Calculated properties

(001) tetragonal Sr2IrPd3Sn4 surface (P-4m2), top layer half a plane of Sr, then Sn and, on the other side, top layer half a plane of Sr, then Pd | DFT (r2SCAN) | mean surface energy γ: 0.99 J/m^2 | mean direction-averaged surface stress (tensile positive): -0.4 N/m
Cr0.25Zr0.75N (Fm-3m), random solid solution | DFT (r2SCAN) | volume: 11.5 Å^3/atom
Zn2Ti3O8 (P4332), neutral Ti vacancy, Ti-rich | DFT (r2SCAN) | energy of formation with atoms fixed at their unrelaxed positions: 16.70 eV | ΔM_tot: 2 Bohr magnetons
δ-AuSn (P6_3/mmc), neutral gold vacancy defect (Vac_Au), Au-rich conditions | DFT (r2SCAN) | E_form: 0.50 eV
orthorhombic IrPdB (Fdd2), isolated Cu solute atom | DFT (r2SCAN) (remark: it replaces Pd) | ΔH_sol at saturation: -0.16 eV | solute-induced volume change: -2.0 Å³ per solute atom
BaIrIn4 (Pmma), (100) surface, ending in In over In and BaIrIn | DFT (r2SCAN) | electron work function: 4.15 eV
(011) orthorhombic La5V3O7S6 surface (Pmmn), top layer LaOS, then O | DFT (r2SCAN) | outward shift δz of outer La atoms with respect to mid-slab: -0.18 angstrom | outward shift δz of outer S atoms with respect to mid-slab: 0.06 angstrom | outward shift δz of outer O atoms with respect to mid-slab: -0.12 angstrom
Zr2As2TeSe (Imm2), (001) surface, ending in Te over Zr and, on the other side, ending in Se over Zr | DFT (r2SCAN) | mean surface energy γ: 1.10 J/m^2 | mean direction-averaged surface stress (tensile positive): 1.4 N/m
zinc-blende gallium phosphide (F-43m), hydrogen-vacancy pair (H_i–Vac_P) | hybrid DFT (HSE06) (remark: v_P–H_i can rearrange into a lower defect) | net magnetic moment of the defect with charge +2: 0 Bohr magnetons | net magnetic moment of the defect with charge 0: 0 Bohr magnetons | net magnetic moment of the defect with charge -1: 1 Bohr magnetons
monoclinic LiDyP4O12 (lithium dysprosium tetraphosphate) (C2/c), (001) face, top layer half a plane of O, then O, half a plane of O and P, from the bulk band edges | DFT (r2SCAN) (remark: 4f levels left out) | electron affinity: 3.21 eV
post-perovskite calcium iridate, isolated Cu solute atom | DFT (r2SCAN) (remark: it replaces Ir) | ΔH_sol at saturation: 0.96 eV | solute-induced volume change: -2.6 Å³ per solute atom | μ_solute: 0.8 Bohr magnetons
(100) tetragonal Mg4RhCu surface (I422), top layer half a plane of RhCu, then 2 Mg | DFT (r2SCAN) | electron work function: 3.85 eV
BaCuSeF (P4/nmm), (100) surface, ending in BaCuSeF over BaCuSeF | DFT (r2SCAN) | specific surface energy: 0.49 J/m^2
Cu2UO2(PO4)2 (C2/m), (001) surface, ending in half a plane of Cu over O | DFT (r2SCAN) | filled surface-state level above Ev: 0.18 eV | offset of the empty surface band minimum below the bulk CBM: 0.29 eV | azimuthally averaged tensile surface stress: -1.7 N/m
Ag2HgSiS4 (I-42m), interstitial H | r2SCAN with HSE06 band edges (remark: further charges may be stable) | charge-state transition level (−1/+1) referenced to the VBM: 1.49 eV | charge-state transition level (−1/+1) under the CBM: 0.04 eV
orthorhombic BaZrF6 (barium hexafluorozirconate) (Cmme), (110) face, top layer 2 F, then F | DFT (r2SCAN) | calculated surface band gap: 6.90 eV
BaZnMnF6 (P312), (10-11) surface, ending in F over F and Mn, from the bulk band edges | hybrid DFT (HSE06) | electron affinity: 1.85 eV
AlSbAs (As content 89.1%) (F-43m), random solid solution | r2SCAN+rVV10 | avg. NN spacing (Al–Sb): 2.61 angstrom | avg. NN spacing (Al–As): 2.46 angstrom
orthorhombic Na2AuSb (Cmcm), barium at the gold position (Ba_Au) | hybrid DFT (HSE06) (remark: further charges may be stable) | charge-state transition level (0/+1) referenced to the VBM: 0.67 eV | charge-state transition level (0/+1) under the CBM: 0.00 eV
Li2Mn(SO4)2 (P21/c), (100) surface, ending in O (out of SO) over S (out of SO) and O | r2SCAN+U | outward shift δz of outer O atoms with respect to mid-slab: -0.01 angstrom
tetragonal Ca2Ge7O16 (P-4b2), germanium on the calcium site (Ge_Ca) | r2SCAN with HSE06 band edges (remark: further charges may be stable) | unpaired-spin count for q = +2: 0.00 | unpaired-spin count for q = +1: 1 | unpaired-spin count for q = 0: 0.00
monoclinic HfZrO4 (HZO) (Pc), titanium-aluminum pair (Ti_Hf–Al_Zr), alloy in an ordered configuration | hybrid DFT (HSE06) (remark: the host may rearrange around Al_Zr–Ti_Hf(+1)) | charge-state transition level (0/+1) referenced to the VBM: 0.58 eV | charge-state transition level (0/+1) under the CBM: 5.01 eV
AlN (aluminum nitride), migration of the ruthenium interstitial, wurtzite, doubly positive | CCSD(T) embedded in RPA+ (remark: this method missed its lab check) | migration barrier in the (0 0 1) plane: 3.55 eV
La3Gd5O12 (I212121), (111) surface, ending in 2 O over O, from the bulk band edges | hybrid DFT (HSE06) | ionisation energy: 6.26 eV
tetragonal La3In4Ge (I4/mcm), isolated Sr solute atom | DFT (r2SCAN) (remark: it replaces La; with a chemical potential of -1.04 eV for the replaced atom) | solution energy relative to the elemental solute: -0.18 eV
beta-Mn2V2O7 (C2/m), (111) surface, ending in O over O | r2SCAN+U | Mn magnetic moment (topmost sites, within atomic spheres): 3.99 Bohr magnetons
monoclinic GaTe (C2/m), Ga vacancy, site 4i at 0.26 0 0.7 | r2SCAN+rVV10 with HSE06 band edges | unpaired-spin count for q = -1: 0.00 | unpaired-spin count for q = -2: 1 | unpaired-spin count for q = -3: 0.00
rhombohedral PtS2 (platinum disulfide) (R-3m), hydrogen in an interstitial position (H_i) | r2SCAN+rVV10 with HSE06 band edges | charge-state transition level (0/+1) referenced to the VBM: 1.08 eV | charge-state transition level (0/+1) under the CBM: 0.68 eV | charge-state transition level (−1/0) referenced to the VBM: 1.43 eV | charge-state transition level (−1/0) under the CBM: 0.33 eV
orthorhombic HfO2 (hafnium oxide) (Pca2_1), zirconium-fluorine pair (Zr_Hf–F_O) | hybrid DFT (HSE06) (remark: some electrons of F_O–Zr_Hf(-3) may be the host's own) | charge-state transition level (−3/0) referenced to the VBM: 5.37 eV | charge-state transition level (−3/0) under the CBM: 0.71 eV
(100) tetragonal Pd8In2Se surface (P4/mmm), top layer Pd5Se, then Pd3In2 | DFT (r2SCAN) | electron work function: 4.80 eV
monoclinic InSiTe3 (C2/m), iodine at the tellurium position (I_Te), Wyckoff 4i, at 0.25 0 0.26 in direct coordinates | hybrid DFT (HSE06) (remark: further charges may be stable) | charge-state transition level (0/+1) referenced to the VBM: 1.07 eV | charge-state transition level (0/+1) under the CBM: 0.03 eV
orthorhombic Y3GaS6 (Cmc2_1), gallium vacancy defect (Vac_Ga) | hybrid DFT (HSE06) | charge-state transition level (+1/+3) referenced to the VBM: 0.51 eV | charge-state transition level (+1/+3) under the CBM: 2.59 eV | charge-state transition level (−1/+1) referenced to the VBM: 1.31 eV | charge-state transition level (−1/+1) under the CBM: 1.79 eV | charge-state transition level (−3/−1) referenced to the VBM: 1.64 eV | charge-state transition level (−3/−1) under the CBM: 1.45 eV